monoclinic HfO2, space group P21/c, doped with calcium (3.12% of cation sites) and containing 1.56% compensating oxygen vacancies, in-plane lattice fixed to the polar phase's (001) plane at -2% biaxial strain, most stable orientation of this phase, one Hf31CaO63 special quasirandom structure by r2SCAN+rVV10 (remark: not checked against measurements) -> smallest of the three pseudocubic lattice parameters 4.921 Å, intermediate-length cell edge in the pseudocubic setting 5.131 Å, longest pseudocubic lattice parameter 5.345 Å
tetragonal Hf0.5Zr0.5O2:Sn (P42/nmc, Sn at 37.5% of cations), cell and ions relaxed to zero stress, single Sn12Hf10Zr10O64 SQS cell by DFT-r2SCAN (remark: not checked against measurements) -> smallest of the three pseudocubic lattice parameters 5.072 Å, intermediate-length cell edge in the pseudocubic setting 5.074 Å, longest pseudocubic lattice parameter 5.398 Å
P21/c Hf0.5Zr0.5O2 with 12.5% of the cations replaced by Gd and 12.5% by Nb, cell and ions relaxed to zero stress, single Hf12Zr12Gd4Nb4O64 SQS cell by DFT-PBEsol (remark: not checked against measurements) -> smallest of the three pseudocubic lattice parameters 5.134 Å, intermediate-length cell edge in the pseudocubic setting 5.227 Å, longest pseudocubic lattice parameter 5.300 Å
polar Pca2₁ HfO2 containing Mg on 3.12% of cation sites together with compensating O-site vacancies on 1.56% of O sites, in-plane lattice fixed to the polar phase's (111) plane at +2% biaxial strain, most stable orientation of this phase, one Hf31MgO63 special quasirandom structure by r2SCAN+rVV10 (remark: not checked against measurements) -> smallest of the three pseudocubic lattice parameters 5.060 Å, intermediate-length cell edge in the pseudocubic setting 5.083 Å, longest pseudocubic lattice parameter 5.274 Å
monoclinic ZrO2, space group P21/c, doped with dysprosium (18.8% of cation sites) and containing 4.69% compensating oxygen vacancies, cell and ions relaxed to zero stress, single Zr26Dy6O61 SQS cell by r2SCAN+rVV10 (remark: not checked against measurements) -> smallest of the three pseudocubic lattice parameters 5.207 Å, intermediate-length cell edge in the pseudocubic setting 5.240 Å, longest pseudocubic lattice parameter 5.343 Å
tetragonal Hf0.5Zr0.5O2:Ce (P42/nmc, Ce at 12.5% of cations), cell and ions relaxed to zero stress, single Hf14Zr14Ce4O64 SQS cell by DFT-r2SCAN (remark: the tetragonal cell has distorted in this method) -> smallest of the three pseudocubic lattice parameters 5.135 Å, intermediate-length cell edge in the pseudocubic setting 5.138 Å, longest pseudocubic lattice parameter 5.248 Å
monoclinic HfO2, space group P21/c, doped with chromium (6.25% of cation sites) and containing 1.56% compensating oxygen vacancies, cell and ions relaxed to zero stress, single Hf30Cr2O63 SQS cell by DFT-r2SCAN (remark: not checked against measurements) -> smallest of the three pseudocubic lattice parameters 5.110 Å, intermediate-length cell edge in the pseudocubic setting 5.151 Å, longest pseudocubic lattice parameter 5.303 Å
antipolar orthorhombic (Pbca) HfO2 with Ce on 6.25% of the cation sites, clamped to the polar phase's (111) plane at +2% biaxial strain, in its own lowest orientation, one quasi-random Hf30Ce2O64 cell by DFT-r2SCAN (remark: not checked against measurements) -> smallest of the three pseudocubic lattice parameters 5.092 Å, intermediate-length cell edge in the pseudocubic setting 5.125 Å, longest pseudocubic lattice parameter 5.293 Å
tetragonal (P42/nmc) Hf0.5Zr0.5O2 with Ga on 18.8% of the cation sites and compensating vacancies on 4.69% of the O sites, stress-free, one quasi-random Hf13Zr13Ga6O61 cell by DFT-r2SCAN (remark: not checked against measurements; the tetragonal cell is distorted, and is tetragonal only on average) -> smallest of the three pseudocubic lattice parameters 5.039 Å, intermediate-length cell edge in the pseudocubic setting 5.084 Å, longest pseudocubic lattice parameter 5.191 Å
monoclinic HfO2, space group P21/c, doped with aluminum (6.25% of cation sites) and containing 1.56% compensating oxygen vacancies, in-plane lattice fixed to the polar phase's (111) plane at -2% biaxial strain, most stable orientation of this phase, one Hf30Al2O63 special quasirandom structure by DFT (LDA) (remark: not checked against measurements; the monoclinic phase is strongly distorted) -> smallest of the three pseudocubic lattice parameters 4.959 Å, intermediate-length cell edge in the pseudocubic setting 5.091 Å, longest pseudocubic lattice parameter 5.256 Å
tetragonal (P42/nmc) Hf0.5Zr0.5O2 with Mg on 6.25% of the cation sites and compensating vacancies on 3.12% of the O sites, stress-free, one quasi-random Hf15Zr15Mg2O62 cell by DFT-HSE06 (remark: not checked against measurements; the tetragonal cell is distorted, and is tetragonal only on average) -> smallest of the three pseudocubic lattice parameters 5.082 Å, intermediate-length cell edge in the pseudocubic setting 5.082 Å, longest pseudocubic lattice parameter 5.158 Å
P42/nmc tetragonal ZrO2 containing 3.12% strontium and 6.25% tantalum on the metal sites, cell and ions relaxed to zero stress, single Zr29Ta2SrO64 SQS cell by DFT-PBEsol (remark: not checked against measurements) -> smallest of the three pseudocubic lattice parameters 5.076 Å, intermediate-length cell edge in the pseudocubic setting 5.091 Å, longest pseudocubic lattice parameter 5.186 Å
ZrO2 in the tetragonal P42/nmc structure with In replacing 6.25% of the cations, charge-balanced by vacancies on 1.56% of the O sites, cell and ions relaxed to zero stress, single Zr30In2O63 SQS cell by DFT-PBEsol (remark: not checked against measurements) -> smallest of the three pseudocubic lattice parameters 5.075 Å, intermediate-length cell edge in the pseudocubic setting 5.077 Å, longest pseudocubic lattice parameter 5.176 Å
vacancy-compensated Fe-doped ZrO2 in the antipolar Pbca structure, 6.25% Fe on cation sites, 1.56% V_O on O sites, cell and ions relaxed to zero stress, single Zr30Fe2O63 SQS cell by r2SCAN+rVV10 (remark: not checked against measurements) -> smallest of the three pseudocubic lattice parameters 5.026 Å, intermediate-length cell edge in the pseudocubic setting 5.085 Å, longest pseudocubic lattice parameter 5.240 Å
Si-doped monoclinic HfO2 (P21/c) with 6.25% of cation sites substituted, cell and ions relaxed to zero stress, single Hf30Si2O64 SQS cell by DFT-HSE06 (remark: not checked against measurements) -> smallest of the three pseudocubic lattice parameters 5.108 Å, intermediate-length cell edge in the pseudocubic setting 5.127 Å, longest pseudocubic lattice parameter 5.340 Å
vacancy-compensated Al-doped Hf0.5Zr0.5O2 in the antipolar Pbca structure, 6.25% Al on cation sites, 1.56% V_O on O sites, in-plane lattice fixed to the polar phase's (001) plane at -1% biaxial strain, most stable orientation of this phase, one Hf15Zr15Al2O63 special quasirandom structure by r2SCAN+rVV10 (remark: not checked against measurements) -> smallest of the three pseudocubic lattice parameters 4.969 Å, intermediate-length cell edge in the pseudocubic setting 5.077 Å, longest pseudocubic lattice parameter 5.188 Å
ZrO2 in the tetragonal P42/nmc structure with Sr replacing 6.25% of the cations, charge-balanced by vacancies on 3.12% of the O sites, in-plane lattice fixed to the polar phase's (001) plane at -2% biaxial strain, most stable orientation of this phase, one Zr30Sr2O62 special quasirandom structure by DFT-r2SCAN (remark: not checked against measurements) -> smallest of the three pseudocubic lattice parameters 4.977 Å, intermediate-length cell edge in the pseudocubic setting 5.182 Å, longest pseudocubic lattice parameter 5.203 Å
monoclinic ZrO2, space group P21/c, doped with strontium (9.38% of cation sites) and containing 4.69% compensating oxygen vacancies, cell and ions relaxed to zero stress, single Zr29Sr3O61 SQS cell by DFT-r2SCAN (remark: not checked against measurements) -> smallest of the three pseudocubic lattice parameters 5.209 Å, intermediate-length cell edge in the pseudocubic setting 5.233 Å, longest pseudocubic lattice parameter 5.375 Å
t-HfO2 (space group P42/nmc) co-doped with 12.5% Gd and 6.25% Ce on cation sites plus 3.12% compensating V_O per O site, cell and ions relaxed to zero stress, single Hf26Gd4Ce2O62 SQS cell by DFT-PBEsol (remark: not checked against measurements; the tetragonal cell is distorted, and is tetragonal only on average) -> smallest of the three pseudocubic lattice parameters 5.117 Å, intermediate-length cell edge in the pseudocubic setting 5.123 Å, longest pseudocubic lattice parameter 5.201 Å
P42/nmc tetragonal HfO2 containing 6.25% yttrium and 6.25% niobium on the metal sites, cell and ions relaxed to zero stress, single Hf28Y2Nb2O64 SQS cell by DFT-HSE06 (remark: not checked against measurements; the tetragonal cell is distorted, and is tetragonal only on average) -> smallest of the three pseudocubic lattice parameters 5.079 Å, intermediate-length cell edge in the pseudocubic setting 5.092 Å, longest pseudocubic lattice parameter 5.198 Å
antipolar orthorhombic (Pbca) HfO2 with Sc on 6.25% of the cation sites, compensating vacancies on 1.56% of the O sites and uncompensated vacancies on 3.12% of the O sites, stress-free, one quasi-random Hf30Sc2O61 cell by DFT (LDA) (remark: not checked against measurements) -> smallest of the three pseudocubic lattice parameters 4.945 Å, intermediate-length cell edge in the pseudocubic setting 4.990 Å, longest pseudocubic lattice parameter 5.165 Å
Ti-doped monoclinic Hf0.5Zr0.5O2 (P21/c) with 9.38% of cation sites substituted, cell and ions relaxed to zero stress, single Zr15Hf14Ti3O64 SQS cell by DFT (LDA) (remark: not checked against measurements) -> smallest of the three pseudocubic lattice parameters 5.038 Å, intermediate-length cell edge in the pseudocubic setting 5.135 Å, longest pseudocubic lattice parameter 5.210 Å
antipolar Pbca Hf0.5Zr0.5O2 co-doped with 6.25% Nb on the cation sublattice and 3.12% N on the anion sublattice, cell and ions relaxed to zero stress, single Hf15Zr15Nb2O62N2 SQS cell by DFT (LDA) (remark: not checked against measurements) -> smallest of the three pseudocubic lattice parameters 4.961 Å, intermediate-length cell edge in the pseudocubic setting 5.014 Å, longest pseudocubic lattice parameter 5.187 Å
monoclinic HfO2, space group P21/c, doped with beryllium (3.12% of cation sites) and containing 1.56% compensating oxygen vacancies, in-plane lattice fixed to the polar phase's (111) plane at 0% biaxial strain, most stable orientation of this phase, one Hf31BeO63 special quasirandom structure by r2SCAN+rVV10 (remark: not checked against measurements; the monoclinic phase is strongly distorted) -> smallest of the three pseudocubic lattice parameters 5.051 Å, intermediate-length cell edge in the pseudocubic setting 5.148 Å, longest pseudocubic lattice parameter 5.373 Å
tetragonal (P42/nmc) Hf0.5Zr0.5O2 with Si on 6.25% of the cation sites, clamped to the polar phase's (111) plane at -3% biaxial strain, in its own lowest orientation, one quasi-random Hf15Zr15Si2O64 cell by r2SCAN+rVV10 (remark: not checked against measurements; the tetragonal cell is distorted, and is tetragonal only on average) -> smallest of the three pseudocubic lattice parameters 5.042 Å, intermediate-length cell edge in the pseudocubic setting 5.093 Å, longest pseudocubic lattice parameter 5.221 Å
ZrO2:Y,Si (P21/c monoclinic), Y on 6.25% and Si on 3.12% of cation sites, compensating vacancies on 1.56% of O sites, cell and ions relaxed to zero stress, single Zr29Y2SiO63 SQS cell by r2SCAN+rVV10 (remark: not checked against measurements) -> smallest of the three pseudocubic lattice parameters 5.163 Å, intermediate-length cell edge in the pseudocubic setting 5.196 Å, longest pseudocubic lattice parameter 5.357 Å
HfO2:Y,Ce (P21/c monoclinic), Y on 12.5% and Ce on 6.25% of cation sites, compensating vacancies on 3.12% of O sites, cell and ions relaxed to zero stress, single Hf26Y4Ce2O62 SQS cell by DFT-PBEsol -> smallest of the three pseudocubic lattice parameters 5.186 Å, intermediate-length cell edge in the pseudocubic setting 5.199 Å, longest pseudocubic lattice parameter 5.343 Å
monoclinic ZrO2, space group P21/c, doped with barium (3.12% of cation sites) and containing 1.56% compensating oxygen vacancies, in-plane lattice fixed to the polar phase's (001) plane at +1% biaxial strain, most stable orientation of this phase, one Zr31BaO63 special quasirandom structure by r2SCAN+rVV10 (remark: not checked against measurements) -> smallest of the three pseudocubic lattice parameters 5.113 Å, intermediate-length cell edge in the pseudocubic setting 5.248 Å, longest pseudocubic lattice parameter 5.344 Å
Hf0.5Zr0.5O2 in the tetragonal P42/nmc structure with Cr replacing 12.5% of the cations, charge-balanced by vacancies on 3.12% of the O sites, cell and ions relaxed to zero stress, single Hf14Zr14Cr4O62 SQS cell by DFT-r2SCAN (remark: not checked against measurements; the tetragonal cell is distorted, and is tetragonal only on average) -> smallest of the three pseudocubic lattice parameters 5.052 Å, intermediate-length cell edge in the pseudocubic setting 5.075 Å, longest pseudocubic lattice parameter 5.154 Å
P21/c HfO2 with 6.25% of the cations replaced by Sc and 6.25% by Ta, cell and ions relaxed to zero stress, single Hf28Sc2Ta2O64 SQS cell by DFT (LDA) (remark: not checked against measurements) -> smallest of the three pseudocubic lattice parameters 5.037 Å, intermediate-length cell edge in the pseudocubic setting 5.131 Å, longest pseudocubic lattice parameter 5.204 Å
non-polar orthorhombic (Pbcn) HfO2 with Fe on 6.25% of the cation sites and compensating vacancies on 1.56% of the O sites, stress-free, one quasi-random Hf30Fe2O63 cell by DFT-r2SCAN (remark: not checked against measurements) -> smallest of the three pseudocubic lattice parameters 4.897 Å, intermediate-length cell edge in the pseudocubic setting 5.212 Å, longest pseudocubic lattice parameter 5.721 Å
vacancy-compensated Cr-doped Hf0.5Zr0.5O2 in the antipolar Pbca structure, 6.25% Cr on cation sites, 1.56% V_O on O sites, cell and ions relaxed to zero stress, single Hf15Zr15Cr2O63 SQS cell by r2SCAN+rVV10 (remark: not checked against measurements) -> smallest of the three pseudocubic lattice parameters 5.010 Å, intermediate-length cell edge in the pseudocubic setting 5.051 Å, longest pseudocubic lattice parameter 5.214 Å